| compound | system | theory | remark | result |
|---|---|---|---|---|
| an O vacancy with added 2 H near the interface of amorphous Al2O3 on amorphous In3GaZn2O8 | 0.4 Å into the amorphous In3GaZn2O8 from interface 1 | r²SCAN | one site in one model; not checked against measurements | E_b relative to 2 free H atoms (positive if bound), at fixed charge q = 0 5.36 eV |
| V_O–2H complex near the interface of a-Al2O3 on a-SiO2 | at a depth of 0.6 Å in amorphous Al2O3 from interface 1 | HISS | one site in one model; includes a wider rearrangement of the stack; not checked against measurements | E_b relative to 2 free H atoms (positive if bound), at fixed charge q = +1 4.32 eV |
| O vacancy plus 2 H near the a-SiO2/a-InGaZnO4 heterointerface, model 2 | at a depth of 1.2 Å in amorphous InGaZnO4 from interface 1 | r²SCAN | one site in one model; the defect moves or rebonds away from this site; a nearby site is lower; a lower structure may be missing; the passivant doesn't stay bonded at the defect; includes a wider rearrangement of the stack; not checked against measurements | E_b relative to 2 free H atoms (positive if bound), at fixed charge q = +2 5.42 eV |
| V_O–2H complex near the interface of a-Al2O3 on a-InGaZnO4 | at a depth of 0.4 Å in amorphous Al2O3 from interface 2 | r²SCAN | one site in one model; includes a wider rearrangement of the stack; an unsure charge correction; a lower structure may be missing; the passivant doesn't stay bonded at the defect; not checked against measurements | −ΔE for the capture of 2 free H atoms, E_F at the VBM of a-InGaZnO4 8.91 eV; energy required to remove 2 H as free atoms, with E_F at the mid-gap of amorphous InGaZnO4 7.40 eV; energy released on binding 2 free H atoms, for E_F = E_CBM of amorphous InGaZnO4 5.89 eV |
| Si vacancy with added 2 H near the interface of Si3N4 on Si(001) | distance from interface 1 into the Si: 3.8 Å | HSE06 | one site in one model; the defect moves or rebonds away from this site; includes a wider rearrangement of the stack; the carrier is trapped on other atoms nearby; not checked against measurements | E_b relative to 2 free H atoms (positive if bound), at fixed charge q = -1 5.39 eV |
| V_O–2H complex near the interface of a-HfO2 on a-InGaZnO4 | at a depth of 5.7 Å in amorphous HfO2 from interface 1 | r²SCAN | one site in one model; a lower structure may be missing; the passivant doesn't stay bonded at the defect; includes a wider rearrangement of the stack; not checked against measurements | −ΔE for the capture of 2 free H atoms, E_F at the VBM of a-InGaZnO4 9.56 eV; energy required to remove 2 H as free atoms, with E_F at the mid-gap of amorphous InGaZnO4 8.05 eV; energy released on binding 2 free H atoms, for E_F = E_CBM of amorphous InGaZnO4 6.54 eV |
| V_O–2H complex near the interface of a-HfO2 on a-In2O3 | at a depth of 0.6 Å in amorphous In2O3 from interface 1 | HSE06 | one site in one model; a lower structure may be missing; the passivant doesn't stay bonded at the defect; includes a wider rearrangement of the stack; not checked against measurements | −ΔE for the capture of 2 free H atoms, E_F at the VBM of a-In2O3 12.33 eV; energy required to remove 2 H as free atoms, with E_F at the mid-gap of amorphous In2O3 10.29 eV; energy released on binding 2 free H atoms, for E_F = E_CBM of amorphous In2O3 8.26 eV |
| V_O–2H complex near the interface of a-HfO2 on a-In3GaZn2O8 | at a depth of 0.5 Å in amorphous In3GaZn2O8 from interface 1 | HISS | one site in one model; a lower structure may be missing; not checked against measurements | E_b relative to 2 free H atoms (positive if bound), at fixed charge q = +2 5.79 eV |
| an O vacancy with added 2 H near the interface of amorphous Al2O3 on amorphous InGa3Zn2O8 | 1.2 Å into the amorphous Al2O3 from interface 1 | HISS | one site in one model; a nearby site is lower; a lower state of another sort isn't counted; includes a wider rearrangement of the stack; a lower structure may be missing; the passivant doesn't stay bonded at the defect; its depth differs with its charge; not checked against measurements | −ΔE for the capture of 2 free H atoms, E_F at the VBM of a-InGa3Zn2O8 11.50 eV; energy required to remove 2 H as free atoms, with E_F at the mid-gap of amorphous InGa3Zn2O8 7.69 eV |
| complex of one oxygen vacancy and 2 additional hydrogen atoms near the boundary between an amorphous Al2O3 film and bixbyite-phase In2O3(001) | at a depth of 1.2 Å in amorphous Al2O3 from interface 1 | r²SCAN | one site in one model; a lower structure may be missing; the passivant doesn't stay bonded at the defect; includes a wider rearrangement of the stack; its depth differs with its charge; not checked against measurements | binding energy (positive if bound) relative to 2 free H atoms (Fermi level at the VBM of bixbyite In2O3) 8.77 eV; binding energy (positive if bound) relative to 2 free H atoms (Fermi level at mid-gap of bixbyite In2O3) 7.10 eV; binding energy (positive if bound) relative to 2 free H atoms (Fermi level at the CBM of bixbyite In2O3) 5.43 eV |
| V_O–2H complex near the interface of a-Al2O3 on a-InGaZn4O7 | at a depth of 6.4 Å in amorphous InGaZn4O7 from interface 1 | r²SCAN | one site in one model; a lower structure may be missing; the passivant doesn't stay bonded at the defect; a nearby site is lower; a lower state of another sort isn't counted; includes a wider rearrangement of the stack; not checked against measurements | E_b relative to 2 free H atoms (positive if bound), at fixed charge q = +2 6.27 eV |
| a Si vacancy with added 2 H near the interface of SiO2 on 4H-SiC(11-20) | 2.3 Å into the 4H-SiC from interface 1 | r²SCAN | one site in one model; the defect moves or rebonds away from this site; not checked against measurements | E_b relative to 2 free H atoms (positive if bound), at fixed charge q = -1 8.06 eV; binding energy (positive if bound) relative to 2 free H atoms (Fermi level at mid-gap of 4H-SiC) 7.36 eV |
| an O vacancy with added 2 H near the interface of amorphous HfO2 on amorphous InGa3Zn2O8 | 1.0 Å into the amorphous HfO2 from interface 1 | HSE06 | one site in one model; includes a wider rearrangement of the stack; a lower structure may be missing; the passivant doesn't stay bonded at the defect; not checked against measurements | −ΔE for the capture of 2 free H atoms, E_F at the VBM of a-InGa3Zn2O8 10.52 eV; energy required to remove 2 H as free atoms, with E_F at the mid-gap of amorphous InGa3Zn2O8 7.66 eV; energy released on binding 2 free H atoms, for E_F = E_CBM of amorphous InGa3Zn2O8 4.80 eV |
| V_O–2H complex near the interface of a-HfO2 on a-SiO2 | at a depth of 0.3 Å in amorphous HfO2 from interface 1 | r²SCAN | one site in one model; a lower structure may be missing; the passivant doesn't stay bonded at the defect; a nearby site is lower; a lower state of another sort isn't counted; an unsure charge correction; not checked against measurements | −ΔE for the capture of 2 free H atoms, E_F at the VBM of a-HfO2 7.73 eV |
| V_O–2H complex near the interface of a-HfO2 on a-InGaZn4O7 | at a depth of 0.2 Å in amorphous HfO2 from interface 1 | r²SCAN | one site in one model; not checked against measurements | E_b relative to 2 free H atoms (positive if bound), at fixed charge q = 0 5.70 eV |
| an O vacancy with added 2 H near the interface of HfO2/SiO2 on Si0.75Ge0.25(001) strained to Si | 0.1 Å into the amorphous SiO2 from interface 1, the upper (001) face of Si0.75Ge0.25 against SiO2 | HSE06 | one site in one model; not checked against measurements | E_b relative to 2 free H atoms (positive if bound), at fixed charge q = 0 4.64 eV; binding energy (positive if bound) relative to 2 free H atoms (Fermi level at the VBM of Si0.75Ge0.25) 4.64 eV; binding energy (positive if bound) relative to 2 free H atoms (Fermi level at mid-gap of Si0.75Ge0.25) 4.64 eV; binding energy (positive if bound) relative to 2 free H atoms (Fermi level at the CBM of Si0.75Ge0.25) 4.64 eV |
| an O vacancy with added 2 H near the interface of Al2O3 on Si(001) | 0.2 Å into the amorphous Al2O3 from interface 1, the upper (001) face of Si against Al2O3 | HSE06 | one site in one model; not checked against measurements | E_b relative to 2 free H atoms (positive if bound), at fixed charge q = 0 4.83 eV; binding energy (positive if bound) relative to 2 free H atoms (Fermi level at mid-gap of Si) 4.83 eV; binding energy (positive if bound) relative to 2 free H atoms (Fermi level at the CBM of Si) 4.83 eV |
| O vacancy with added 2 H near the interface of orthorhombic Hf0.5Zr0.5O2(100) on amorphous SiO2 | offset 0.3 Å from interface no. 1 toward the interior of the orthorhombic Hf0.5Zr0.5O2 | HSE06 | one site in one model; not checked against measurements | E_b relative to 2 free H atoms (positive if bound), at fixed charge q = +2 4.92 eV; E_b relative to 2 free H atoms (positive if bound), at fixed charge q = 0 4.86 eV; E_b relative to 2 free H atoms (positive if bound), at fixed charge q = -1 4.74 eV; E_b relative to 2 free H atoms (positive if bound), at fixed charge q = -2 5.00 eV; binding energy (positive if bound) relative to 2 free H atoms (Fermi level at the CBM of orthorhombic Hf0.5Zr0.5O2) 5.00 eV |
| O vacancy with added 2 H near the interface of amorphous Al2O3 on β-Ga2O3(-201) | 1.1 Å into the β-Ga2O3 from interface 1 | HISS | one site in one model; the passivant doesn't stay bonded at the defect; includes a wider rearrangement of the stack; not checked against measurements | binding energy (positive if bound) relative to 2 free H atoms (Fermi level at the VBM of β-Ga2O3) 12.44 eV; binding energy (positive if bound) relative to 2 free H atoms (Fermi level at mid-gap of β-Ga2O3) 7.09 eV |